Computed values

## amorphous InGaZnO4 (cooled at 3 K/ps), O atom (bonded to 2 In and 1 Zn at 1.88 to 2.09 Å), defect-free, quenched sample 8
HSE06 on r²SCAN geometries results
remark: such values missed their lab check; a learned potential made the glass
¹⁷O quadrupolar coupling constant C_Q: 5.46 MHz

## amorphous In$_2$O$_3$, O atom (bonded to 3 In; 2.69 Å from the defect) at interstitial H (charge -1; as H on metal; nearest metals In at 1.9 Å, In at 1.9 Å, In at 2.7 Å, In at 2.7 Å and In at 3.4 Å)
LAK on r²SCAN geometries results
remark: such values missed their lab check; a learned potential made the glass; usually not the lowest form at this charge; includes a lasting rearrangement of the glass
¹⁷O quadrupolar coupling constant C_Q: 4.76 MHz

## amorphous mixed oxide of indium, gallium and zinc in the atomic proportions 1:3:6, O atom (bonded to 1 In and 2 Zn; 3.29 Å from the defect) at an O vacancy (charge 0; the missing O was bonded to 1 Ga and 2 Zn; nearest metals Zn at 1.6 Å, Ga at 1.6 Å, Zn at 2.2 Å, Zn at 2.6 Å and Ga at 3.3 Å)
LAK on r²SCAN geometries results
remark: such values missed their lab check; a learned potential made the glass
¹⁷O quadrupolar coupling constant C_Q: 4.30 MHz

## amorphous mixed oxide of indium, gallium and zinc in the atomic proportions 1:1:2, O atom (bonded to 3 Ga at 1.89 to 1.91 Å), defect-free, quenched sample 2
LAK on r²SCAN geometries results
remark: such values missed their lab check; a learned potential made the glass
¹⁷O quadrupolar coupling constant C_Q: 5.19 MHz

## amorphous oxide of Ga and Zn in the atomic ratio 1:2, O atom (of a hydroxyl; neighbours Ga at 1.89 Å (which has 4 O), Ga at 2.05 Å (5 O); H at 1.008 Å; 1.01 Å from the defect) at interstitial H (charge -1; as a hydroxyl; nearest metals Ga at 2.3 Å, Ga at 2.5 Å, Ga at 2.6 Å, Zn at 3.1 Å and Zn at 3.1 Å)
HSE06 on r²SCAN geometries results
remark: such values missed their lab check; a learned potential made the glass; metals trap two of the electrons, and in HSE06 such forms are almost never as stable as charge +1
¹⁷O quadrupolar coupling constant C_Q: 5.70 MHz
asymmetry parameter of the nuclear quadrupole interaction: 0.27

## amorphous mixed oxide of indium, gallium and zinc in the atomic proportions 1:3:2, O atom (neighbours In at 2.11 Å (which has 5 O), Ga at 2.12 Å (5 O), Zn at 2.18 Å (5 O), In at 2.24 Å (3 O); 2.36 Å from the defect) at an O vacancy holding one H (charge -1; as H on metal; the missing O was bonded to 2 In, 1 Ga and 1 Zn; nearest metals In at 2.0 Å, In at 2.2 Å, Ga at 2.2 Å, Zn at 2.3 Å and Ga at 3.5 Å)
HSE06 on r²SCAN geometries results
remark: such values missed their lab check; a learned potential made the glass; metals trap two of the electrons, and in HSE06 such forms are almost never as stable as charge +1
¹⁷O quadrupolar coupling constant C_Q: -3.21 MHz
asymmetry parameter of the nuclear quadrupole interaction: 0.51